First-principles data

crystal, case, method, remark, result
amorphous SiO2 with an areal OH density of 4.1 groups/nm², "reaction O-H* + SiH2I2 → O-SiH2I* + HI (first ligand exchange), surface supercell of 1.45 nm²", transition-state theory on r2SCAN+rVV10, this method missed its lab check on barriers; one patch of a glass that a learned potential made, "log10 of the rate constant of crossing the barrier in s⁻¹ (from the adsorbed state, 300 °C) 4.2; log10 of the rate constant of crossing the barrier in s⁻¹ (from the adsorbed state, 400 °C) 5.2"
"otherwise H-terminated Si0.75Ge0.25(001)-(2×1), coherently strained to Si (−1.0% strain)", "reaction SiHCl3(g) → SiHCl2* + Cl* (dissociative adsorption; SiHCl2 goes to the Ge atom and Cl to the Si atom) at the two atoms of one dimer (bare Si and bare Ge), surface supercell of 2.36 nm²", transition-state theory on rev-vdW-DF2//r2SCAN+rVV10, r2SCAN+rVV10 missed its lab check on barriers; one random arrangement of the alloy, "log10 of the rate constant of crossing the barrier in s⁻¹ (from the adsorbed state, 800 °C) 10.3; log10 of the rate constant of crossing the barrier in s⁻¹ (from the adsorbed state, 1000 °C) 10.5"
otherwise hydrogen-terminated Si(001) 2x1 surface, "reaction Si4H10(g) → Si2H5* + Si2H5* (dissociative adsorption) at the two atoms of one dimer (bare Si and bare Si), surface supercell of 2.36 nm²", transition-state theory on r2SCAN+rVV10, this method missed its lab check on barriers; a lower path may exist, "log10 of the rate constant of crossing the barrier in s⁻¹ (from the adsorbed state, 800 °C) 9.6; log10 of the rate constant of crossing the barrier in s⁻¹ (from the adsorbed state, 1000 °C) 10.2"
H-covered Si(001)-2×1, "reaction Si3H8(g) + H* → SiH3* + Si2H6(g) (exchange with a surface group; the molecule's Si atom gives one of its own H atoms to the leaving group, and takes the surface's) at a surface Ge atom next to Si, 2.36 nm² cell", transition-state theory on ωB97M-V//r2SCAN+rVV10 with a CCSD(T) cluster correction, not checked against measurements, "log10 of the rate constant of crossing the barrier in s⁻¹ (from the adsorbed state, 800 °C) 3.8; log10 of the rate constant of crossing the barrier in s⁻¹ (from the adsorbed state, 1000 °C) 5.2"
otherwise H-passivated 4H-SiC(0001), "reaction BH2* → BH* + H* (decomposition of an adsorbed fragment; the group's H moves to a surface Si atom that is two bonds from its site) at two neighbouring top atoms (Si-BH2 and bare Si), surface supercell of 0.98 nm²", transition-state theory on HSE06-D3(BJ)//r2SCAN+rVV10, r2SCAN+rVV10 missed its lab check on barriers, log10 of the rate constant of crossing the barrier in s⁻¹ (1100 °C) 10.5; log10 of the rate constant of crossing the barrier in s⁻¹ (1350 °C) 10.8; log10 of the rate constant of crossing the barrier in s⁻¹ (1600 °C) 11.1
F-terminated m-ZrO2(-111) (18.0 F nm⁻²), "ligand transfer F* + Ga(NMe2)3 → NMe2* + GaF(NMe2)2, which hands NMe2 to a top Zr atom (originally bonded to 5 F and 3 O), cell area 1.33 nm²", transition-state theory on rev-vdW-DF2//r2SCAN+rVV10, "r2SCAN+rVV10 missed its lab check on barriers; a higher saddle may lie on the way; a lower path may exist; the products lie above the transition state; the starting site has a lower form; the surface is metastable, as it has a lower form", "log10 of the rate constant of crossing the barrier in s⁻¹ (from the adsorbed state, 150 °C) 8.3; log10 of the rate constant of crossing the barrier in s⁻¹ (from the adsorbed state, 250 °C) 9.3; log10 of the rate constant of crossing the barrier in s⁻¹ (from the adsorbed state, 350 °C) 9.9"
"GaN(10-10), with one NH2 on each top Ga and one H on each top N", "reaction N-H* + MoO2Cl2 → N-MoO2Cl* + HCl (first ligand exchange), 0.99 nm² cell", transition-state theory on HSE06-D3(BJ)//r2SCAN+rVV10, r2SCAN+rVV10 missed its lab check on barriers; a higher saddle may lie on the way; the products lie above the transition state, "log10 of the rate constant of crossing the barrier in s⁻¹ (from the adsorbed state, 100 °C) 4.2; log10 of the rate constant of crossing the barrier in s⁻¹ (from the adsorbed state, 200 °C) 5.9; log10 of the rate constant of crossing the barrier in s⁻¹ (from the adsorbed state, 300 °C) 7.0; log10 of the rate constant of crossing the barrier in s⁻¹ (from the adsorbed state, 400 °C) 7.8"
H-terminated AlN(0001), "reaction CH3(g) + H* → CH4(g) (abstraction by a radical) at a surface Al atom, θ_H = 0.75 ML, cell area 1.00 nm²", transition-state theory on rev-vdW-DF2//r2SCAN+rVV10, r2SCAN+rVV10 missed its lab check on barriers, "log10 of the rate constant of crossing the barrier in s⁻¹ (from the adsorbed state, 1100 °C) 11.4; log10 of the rate constant of crossing the barrier in s⁻¹ (from the adsorbed state, 1350 °C) 11.6; log10 of the rate constant of crossing the barrier in s⁻¹ (from the adsorbed state, 1600 °C) 11.7"
amorphous HfO2 with an areal OH density of 6.7 groups/nm², "reaction O-H* + Ti(OiPr)4 → O-Ti(OiPr)3* + iPrOH (first ligand exchange), surface supercell of 1.19 nm²", transition-state theory on HSE06-D3(BJ)//r2SCAN+rVV10, r2SCAN+rVV10 missed its lab check on barriers; crowded by its periodic images; one patch of a glass that a learned potential made; the products lie above the transition state, "log10 of the rate constant of crossing the barrier in s⁻¹ (from the adsorbed state, 100 °C) 6.9; log10 of the rate constant of crossing the barrier in s⁻¹ (from the adsorbed state, 200 °C) 8.1; log10 of the rate constant of crossing the barrier in s⁻¹ (from the adsorbed state, 300 °C) 8.8; log10 of the rate constant of crossing the barrier in s⁻¹ (from the adsorbed state, 400 °C) 9.3"
Ge(110) surface with all other surface sites capped by H, "reaction BH3(g) → BH2* + H* (dissociative adsorption) at two bonded surface atoms (bare Ge and bare Ge), surface supercell of 1.36 nm²", transition-state theory on RPBE//r2SCAN+rVV10, r2SCAN+rVV10 missed its lab check on barriers, "log10 of the rate constant of crossing the barrier in s⁻¹ (from the start of the path, 300 °C) 9.4; log10 of the rate constant of crossing the barrier in s⁻¹ (from the start of the path, 400 °C) 9.8; log10 of the rate constant of crossing the barrier in s⁻¹ (from the start of the path, 500 °C) 10.1"
hydroxylated wurtzite ZnO(0001) with 5.6 bridging OH/nm², "reaction O-H* + SiH3(NiPr2) → O-SiH3* + HNiPr2 (first ligand exchange), surface supercell of 1.08 nm²", transition-state theory on HSE06-D3(BJ)//r2SCAN+rVV10, r2SCAN+rVV10 missed its lab check on barriers; a barrierless path may exist; other bonds change too; the polar slab has an unscreened field; the products lie above the transition state, "log10 of the rate constant of crossing the barrier in s⁻¹ (from the adsorbed state, 100 °C) 9.0; log10 of the rate constant of crossing the barrier in s⁻¹ (from the adsorbed state, 200 °C) 9.8; log10 of the rate constant of crossing the barrier in s⁻¹ (from the adsorbed state, 300 °C) 10.3; log10 of the rate constant of crossing the barrier in s⁻¹ (from the adsorbed state, 400 °C) 10.7"
Co(0001) with 7.1 Cl per nm² on its terrace, "etch step *CoCl2 + *Cl → CoCl3(g) (the Co is an adatom, and takes Cl from the terrace), 0.84 nm² cell", transition-state theory on r2SCAN+rVV10, not checked against measurements; the products lie above the transition state, "log10 of the rate constant of crossing the barrier in s⁻¹ (from the start of the path, 25 °C) 11.7; log10 of the rate constant of crossing the barrier in s⁻¹ (from the start of the path, 250 °C) 12.0; log10 of the rate constant of crossing the barrier in s⁻¹ (from the start of the path, 600 °C) 12.2"
clean (001) surface of germanium with 2×1 periodicity, "reaction N (adatom) + Ge (top layer) → N (top layer) + Ge (adatom) (an adatom's exchange into the top layer), surface supercell of 2.56 nm²", transition-state theory on rev-vdW-DF2//r2SCAN+rVV10, not checked against measurements; its electronic state is in doubt, "log10 of the rate constant of crossing the barrier in s⁻¹ (from an intermediate, 300 °C) 11.5; log10 of the rate constant of crossing the barrier in s⁻¹ (from an intermediate, 400 °C) 11.7; log10 of the rate constant of crossing the barrier in s⁻¹ (from an intermediate, 500 °C) 11.8"
2×1-reconstructed clean Si(001) surface at −3.0% biaxial in-plane strain, "reaction Ga (second layer) + Si (top layer) → Ga (top layer) + Si (second layer) (direct exchange between the top two layers; the two bonded atoms swap places directly, with no adatom or vacancy to help), surface supercell of 2.22 nm²", transition-state theory on rev-vdW-DF2//r2SCAN+rVV10, not checked against measurements, "log10 of the rate constant of crossing the barrier in s⁻¹ (from an intermediate, 400 °C) 8.0; log10 of the rate constant of crossing the barrier in s⁻¹ (from an intermediate, 600 °C) 9.3; log10 of the rate constant of crossing the barrier in s⁻¹ (from an intermediate, 800 °C) 10.0; log10 of the rate constant of crossing the barrier in s⁻¹ (from an intermediate, 1000 °C) 10.6"
hydroxylated α-Al2O3(0001) surface (15.3 bridging OH nm⁻²), "reaction O-H* + O-MoCl4* → (O)2MoCl3* + HCl (later ligand exchange; following O-H* + MoCl5 → O-MoCl4* + HCl; the grafted Mo is bonded to one O of the surface), surface supercell of 1.37 nm²", transition-state theory on r2SCAN+rVV10, this method missed its lab check on barriers, log10 of the rate constant of crossing the barrier in s⁻¹ (100 °C) 0.7; log10 of the rate constant of crossing the barrier in s⁻¹ (200 °C) 3.1; log10 of the rate constant of crossing the barrier in s⁻¹ (300 °C) 4.6; log10 of the rate constant of crossing the barrier in s⁻¹ (400 °C) 5.7